Compound  Case  Method  Remark  Result
gaseous LaCp2(SiH3)  name: bis(cyclopentadienyl)(silyl)lanthanum  G0W0@ωB97X-D3(BJ)//ωB97X-D3(BJ)  not checked against measurements  vertical ionization energy from occupied level 1 (counted from the HOMO, degenerate levels as one) 7.4 eV; vertical ionization energy from occupied level 2 (counted from the HOMO, degenerate levels as one) 8.6 eV; vertical ionization energy from occupied level 3 (counted from the HOMO, degenerate levels as one) 9.0 eV; vertical ionization energy from occupied level 4 (counted from the HOMO, degenerate levels as one) 10.8 eV; vertical ionization energy from occupied level 5 (counted from the HOMO, degenerate levels as one) 12.3 eV; vertical ionization energy from occupied level 6 (counted from the HOMO, degenerate levels as one) 13.1 eV
gaseous Ga(OSiH3)  name: (siloxo)gallium  G0W0@ωB97X-D3(BJ)//ωB97X-D3(BJ)  -  vertical ionization energy from occupied level 1 (counted from the HOMO, degenerate levels as one) 10.0 eV
gaseous Ru(OH)3  name: trihydroxoruthenium  G0W0@ωB97X-D3(BJ)//ωB97X-D3(BJ)  not checked against measurements  vertical ionization energy from occupied level 1 (counted from the HOMO, degenerate levels as one) 8.9 eV; vertical ionization energy from occupied level 2 (counted from the HOMO, degenerate levels as one) 9.2 eV; vertical ionization energy from occupied level 3 (counted from the HOMO, degenerate levels as one) 9.3 eV; vertical ionization energy from occupied level 4 (counted from the HOMO, degenerate levels as one) 11.5 eV; vertical ionization energy from occupied level 5 (counted from the HOMO, degenerate levels as one) 12.0 eV; vertical ionization energy from occupied level 6 (counted from the HOMO, degenerate levels as one) 13.0 eV